We ran HSE06 on a vacancy of O next to interstitial H in rhombohedral LaAlO3 [R-3c] (remark: the atom fills the vacancy) and found that its metastable transition level above valence band (+2/+1) is 0.13 eV and its metastable transition level below conduction band (+2/+1) is 5.33 eV.
We ran r2SCAN on BaSrCa2Pt [P4/mmm] and found that its quadrupole coupling size (Sr) is 76.2 MHz, its highest NQR line (Sr) is 12.7 MHz and its field gradient's asymmetry (Ca) is 0.04.
We ran r²SCAN with HSE06 band edges on niobium on the titanium site in titanium tin oxide (TiSn7O16) [Immm, no. 71] (remark: further charges may be stable) and found that its transition level below conduction band (+1/0) is 0.58 eV.
We ran r2SCAN on magnesium iridium aluminum germanide (Mg3IrAl3Ge2) [P-62m, no. 189] and found that its field gradient Vzz (Ir) is 9.36 ×10²¹ V/m² and its field gradient's asymmetry (Ir) is 0.00.
When intermetallic Cs2AgAu [Amm2, no. 38] is calculated with r2SCAN, the field gradient Vzz (Au) is 20.2 ×10²¹ V/m², the field gradient's asymmetry (Au) is 0.95, the quadrupole coupling size (Au) is 268 MHz and the highest NQR line (Au) is 153 MHz.
When substitutional boron in cubic diamond (C) (defect formation energy minimized over growth conditions) is calculated with r²SCAN with HSE06 band edges, the formation energy with Fermi level in mid gap is -0.37 eV.
We ran DD-RSH-CAM on aluminum on the tin site in SnGe3O8 [Immm, no. 71] (remark: further charges may be stable) and found that its transition level above valence band (+1/0) is 1.30 eV and its transition level below conduction band (+1/0) is 3.36 eV.
We ran r2SCAN on intermetallic Sr2Zn [I4/mmm, no. 139] and found that its resistivity times mean free path along worst axis is 37.6 ×10⁻¹⁶ Ω m².